{"formula": "YZr₃N₄", "sg": "Cmmm, #65", "case": "neutral hydrogen interstitial, periodic cell with 32 atoms", "xc": "PBEsol", "density of states within about 0.4 eV of the Fermi energy [states/eV per atom]": 0.278}
{"formula": "Pd₃Au", "sg": "I4/mmm, #139", "xc": "HSE06", "remark": "doubtful: it includes the strain energy of another functional's geometry", "E_form [eV per atom]": -0.08}
{"formula": "HfTi5N4O6", "sg": "Cm", "case": "P substituting for N (site 1 of 4), 1 in 12", "xc": "r²SCAN", "lattice parameter a [Å]": 10.01, "b [Å]": 3.902, "unit-cell parameter c [Å]": 9.973, "mean distance between the dopant and its 4 nearest neighbours [Å]": 2.390, "ΔV/V (per-atom volumes) [%]": 2.592}
{"formula": "Ga₂PSb", "sg": "P1, #1", "case": "neutral gallium-on-antimony antisite (site 1 of 2), 32-atom simulation cell, with respect to the elemental phases", "xc": "HSE06", "remark": "doubtful: it includes the strain energy of another functional's geometry", "defect formation enthalpy ΔHf [eV]": 1.64}
{"formula": "TiPdIn", "case": "(10-10) film, about 8 Å thick, with Zn for the outermost In", "xc": "TM", "density of states within about 0.2 eV of the Fermi energy [states/eV per atom]": 1.310}
{"formula": "MgLaZnIn", "sg": "F-43m, #216", "case": "zinc-site mercury, 1 out of 8", "xc": "rMS-RPBEl", "theoretical gap between the highest occupied and lowest unoccupied levels [eV]": 0.000}
{"formula": "BaSrSi", "sg": "F-43m, #216", "case": "(110)-oriented surface, t_film = 8.2 Å", "xc": "r2SCAN+SOC", "remark": "doubtful: it includes the strain energy of another functional's geometry", "γ_surf [J/m^2]": 0.57}
{"formula": "Cu2ZnSiS2Te2", "sg": "C2", "case": "Br substituting for S, 1 in 8", "xc": "MACE-MPA-0 (machine-learned potential)", "ΔE_sub [eV]": 0.51}
{"formula": "Sc₂BiO₂", "sg": "I4/mmm, #139", "case": "(101)-oriented surface, t_film = 10.5 Å", "xc": "PBEsol", "theoretical energy band gap [eV]": 0.00}
{"formula": "Sn₅Ge₂Si₅", "sg": "P3m1, #156", "case": "neutral silicon-site vacancy (site 3 of 5), 36-atom simulation cell, with respect to the elemental phases", "xc": "LDA", "remark": "doubtful: it includes the strain energy of another functional's geometry", "defect formation enthalpy ΔHf [eV]": 1.60}
{"formula": "Rh₂PtAl", "sg": "I-4m2, #119", "case": "aluminum-site germanium, 1 out of 8", "xc": "PBEsol", "ΔE_sub [eV]": 1.20}
{"formula": "MgSc2VO6", "sg": "P1", "case": "neutral Ar interstitial, 30-atom cell", "xc": "PBEsol", "total spin magnetic moment of the cell [μB]": 3, "maximum spin magnetic moment on a single atom [μB]": 0.813}
{"formula": "V₅Au", "sg": "Cmmm, #65", "case": "neutral gold-on-vanadium antisite (site 2 of 3), supercell size: 24 atoms, chemical potential limit: Au-rich", "xc": "HSE06", "remark": "doubtful: it includes the strain energy of another functional's geometry", "defect formation enthalpy ΔHf [eV]": 0.40}
{"formula": "fergusonite LuNbO₄", "case": "(010)-oriented surface, t_film = 16.2 Å", "xc": "HSE06", "theoretical minimum direct band gap [eV]": 5.010}
{"formula": "Ga₄Al₃As₇", "sg": "P1, #1", "case": "aluminum-site lead (site 2 of 2), 1 out of 6", "xc": "LDA", "remark": "doubtful: it includes the strain energy of another functional's geometry", "ΔE_sub [eV]": 2.07}
{"formula": "Ni₃Al", "sg": "Pmmn, #59", "case": "(100)-oriented surface, t_film = 4.0 Å", "xc": "r2SCAN+rVV10", "γ_surf [J/m^2]": 2.33}
{"formula": "Au₄InSn₂", "sg": "Pbam, #55", "case": "(010)-oriented surface, t_film = 5.2 Å", "xc": "HSE06", "electron work function [eV]": 4.18}
{"formula": "TaTi2Sn2Se10", "sg": "C2/m", "case": "sheet, 1 layer", "xc": "LDA", "remark": "doubtful: the cells may differ in a second way, such as a distortion that only some of them made, so their differences needn't come from the stated change", "density of states within about 0.2 eV of the Fermi energy [states/eV per atom]": 0.357}
{"formula": "Sr₂AgGe₂", "sg": "C2/m, #12", "xc": "HSE06", "theoretical energy band gap [eV]": 0.00}
{"formula": "SrAl₂P₂", "sg": "P6₃/mmc, #194", "xc": "SG4", "theoretical gap between the highest occupied and lowest unoccupied levels [eV]": 0.000}
{"formula": "Cs₂KCr₃Te₆", "sg": "C2/m, #12", "xc": "r²SCAN", "longitudinal sound speed in the polycrystalline material [km/s]": 3.421, "transverse wave speed cT in a polycrystalline solid [km/s]": 1.977, "ΘD (elastic) [K]": 205.7}
{"formula": "LiGaPb2O6", "sg": "P-31m", "case": "(10-10) surface, 4.7 Å film", "xc": "PBEsol", "theoretical energy band gap [eV]": 0.24}
{"formula": "Mn3Pt", "sg": "Pm-3m", "case": "Re substituting for Mn, 1 in 24", "xc": "optB88-vdW", "remark": "doubtful: the cells may be in different spin or electronic states, so their differences needn't come from the stated change", "total spin magnetic moment of the cell [μB]": 15.95}
{"formula": "SrPtGa₃", "sg": "Cmcm, #63", "case": "(100)-oriented surface, t_film = 9.4 Å", "xc": "HSE06", "electron work function [eV]": 3.82}
{"formula": "Sn₆Te₅", "sg": "C2/m, #12", "xc": "MS0", "theoretical energy band gap [eV]": 0.00}
{"formula": "NaTi5Se8", "sg": "C2/m", "case": "neutral Ti vacancy (site 3 of 3), 28-atom cell, from the pure elements", "xc": "r2SCAN-L", "remark": "doubtful: it includes the strain energy of another functional's geometry", "defect formation enthalpy ΔHf [eV]": 2.04}
{"formula": "NaPoSe₂", "sg": "I4₁/amd, #141", "xc": "r2SCAN+SOC", "density of states within about 0.2 eV of the Fermi energy [states/eV per atom]": 0.240}
{"formula": "HfZr₂", "sg": "P6/mmm, #191", "case": "(10-10)-oriented surface, t_film = 17.1 Å", "xc": "HISS", "density of states within about 0.2 eV of the Fermi energy [states/eV per atom]": 0.637}
{"formula": "YSi", "sg": "Cmcm, #63", "xc": "r2SCAN+D3(BJ)", "E_form [eV per atom]": -0.92}
{"formula": "GaAl₂PSb₂", "sg": "Imm2, #44", "case": "(100)-oriented surface, t_film = 4.2 Å", "xc": "r²SCAN", "E_vac − E_VBM [eV]": 5.54}
{"formula": "SiSSe", "sg": "Cmmm", "case": "As substituting for Se, 1 in 16", "xc": "r2SCAN+D3(BJ)", "total spin magnetic moment of the cell [μB]": 1, "maximum spin magnetic moment on a single atom [μB]": 0.403}
{"formula": "Sc3RuGa2Al3", "sg": "P-62m", "xc": "r²SCAN", "E_form [eV per atom]": -0.74}